Compound & Symmetry & Method & Result \\
\hline
BaSrNi4Ge2 & P-6m2 & DFT-r2SCAN & plasma energy ħω_p 4.89 eV; square root of the mean-square Fermi velocity 5.36 ×10⁵ m/s; λ × ρ_0 11.9 ×10⁻¹⁶ Ω m²; minimum plasma frequency 0.69 eV; maximum Drude plasma frequency 5.97 eV; best-axis ρλ 8.05 ×10⁻¹⁶ Ω m² \\
YIr3Si2 & Imma & DFT-r2SCAN & plasma energy ħω_p 3.54 eV; square root of the mean-square Fermi velocity 5.76 ×10⁵ m/s; λ × ρ_0 24.8 ×10⁻¹⁶ Ω m²; minimum plasma frequency 2.42 eV; maximum Drude plasma frequency 5.00 eV; best-axis ρλ 14.6 ×10⁻¹⁶ Ω m² \\
YRhSn & Pnma & DFT-r2SCAN & plasma energy ħω_p 3.78 eV; square root of the mean-square Fermi velocity 4.74 ×10⁵ m/s; λ × ρ_0 17.5 ×10⁻¹⁶ Ω m²; minimum plasma frequency 2.73 eV; maximum Drude plasma frequency 4.30 eV; best-axis ρλ 13.6 ×10⁻¹⁶ Ω m² \\
ScFe6Si6 & P6/mmm & DFT-r2SCAN & plasma energy ħω_p 2.06 eV; square root of the mean-square Fermi velocity 2.37 ×10⁵ m/s; λ × ρ_0 29.4 ×10⁻¹⁶ Ω m²; minimum plasma frequency 1.71 eV; maximum Drude plasma frequency 2.22 eV; best-axis ρλ 26.6 ×10⁻¹⁶ Ω m² \\
Co3Te4 & C2/m & DFT-r2SCAN & plasma energy ħω_p 2.24 eV; square root of the mean-square Fermi velocity 3.44 ×10⁵ m/s; λ × ρ_0 35.0 ×10⁻¹⁶ Ω m²; minimum plasma frequency 1.46 eV; maximum Drude plasma frequency 2.99 eV; best-axis ρλ 20.2 ×10⁻¹⁶ Ω m² \\
Ba3RhZn3 & C2/m & DFT-r2SCAN & plasma energy ħω_p 2.27 eV; square root of the mean-square Fermi velocity 3.28 ×10⁵ m/s; λ × ρ_0 33.5 ×10⁻¹⁶ Ω m²; minimum plasma frequency 1.80 eV; maximum Drude plasma frequency 2.72 eV; best-axis ρλ 24.9 ×10⁻¹⁶ Ω m² \\
ScPd14In & P4/mmm & DFT-r2SCAN & plasma energy ħω_p 4.06 eV; square root of the mean-square Fermi velocity 3.33 ×10⁵ m/s; λ × ρ_0 11.7 ×10⁻¹⁶ Ω m²; minimum plasma frequency 3.59 eV; maximum Drude plasma frequency 4.28 eV; best-axis ρλ 10.7 ×10⁻¹⁶ Ω m² \\
La2MnCu3Ge4 & P-4m2 & DFT-r2SCAN & plasma energy ħω_p 3.39 eV; square root of the mean-square Fermi velocity 5.69 ×10⁵ m/s; λ × ρ_0 26.7 ×10⁻¹⁶ Ω m²; minimum plasma frequency 2.54 eV; maximum Drude plasma frequency 3.74 eV; best-axis ρλ 22.0 ×10⁻¹⁶ Ω m² \\
YbHgF4 & P4/mmm & DFT-r2SCAN & plasma energy ħω_p 1.88 eV; square root of the mean-square Fermi velocity 1.22 ×10⁵ m/s; λ × ρ_0 31.2 ×10⁻¹⁶ Ω m²; minimum plasma frequency 1.17 eV; maximum Drude plasma frequency 2.15 eV; best-axis ρλ 24.2 ×10⁻¹⁶ Ω m² \\
Y3Au4Ga7 & C2/m & DFT-r2SCAN & plasma energy ħω_p 3.81 eV; square root of the mean-square Fermi velocity 6.15 ×10⁵ m/s; λ × ρ_0 22.0 ×10⁻¹⁶ Ω m²; minimum plasma frequency 2.89 eV; maximum Drude plasma frequency 4.58 eV; best-axis ρλ 15.3 ×10⁻¹⁶ Ω m² \\
KLiRu2O8 & C2/m & DFT-r2SCAN & plasma energy ħω_p 0.81 eV; square root of the mean-square Fermi velocity 0.80 ×10⁵ m/s; λ × ρ_0 64.5 ×10⁻¹⁶ Ω m²; minimum plasma frequency 0.50 eV; maximum Drude plasma frequency 0.99 eV; best-axis ρλ 41.3 ×10⁻¹⁶ Ω m² \\
La2Ag5Ga3 & Ibam & DFT-r2SCAN & plasma energy ħω_p 3.24 eV; square root of the mean-square Fermi velocity 3.70 ×10⁵ m/s; λ × ρ_0 19.2 ×10⁻¹⁶ Ω m²; minimum plasma frequency 3.05 eV; maximum Drude plasma frequency 3.57 eV; best-axis ρλ 15.7 ×10⁻¹⁶ Ω m² \\
Y4Ir3Ge & Pmm2 & DFT-r2SCAN & plasma energy ħω_p 2.53 eV; square root of the mean-square Fermi velocity 3.29 ×10⁵ m/s; λ × ρ_0 27.4 ×10⁻¹⁶ Ω m²; minimum plasma frequency 1.51 eV; maximum Drude plasma frequency 3.29 eV; best-axis ρλ 16.5 ×10⁻¹⁶ Ω m² \\
Fe2Zn & P-3m1 & DFT-r2SCAN & plasma energy ħω_p 6.53 eV; square root of the mean-square Fermi velocity 6.15 ×10⁵ m/s; λ × ρ_0 8.35 ×10⁻¹⁶ Ω m²; transport spin polarization 58 % \\
Ca2Ni3Al9 & C2/c & DFT-r2SCAN & plasma energy ħω_p 3.02 eV; square root of the mean-square Fermi velocity 5.50 ×10⁵ m/s; λ × ρ_0 31.4 ×10⁻¹⁶ Ω m²; minimum plasma frequency 1.98 eV; maximum Drude plasma frequency 3.43 eV; best-axis ρλ 24.3 ×10⁻¹⁶ Ω m² \\
Ca2NiZn & P21/m & DFT-r2SCAN & plasma energy ħω_p 4.28 eV; square root of the mean-square Fermi velocity 5.46 ×10⁵ m/s; λ × ρ_0 15.7 ×10⁻¹⁶ Ω m²; minimum plasma frequency 3.08 eV; maximum Drude plasma frequency 5.51 eV; best-axis ρλ 10.1 ×10⁻¹⁶ Ω m² \\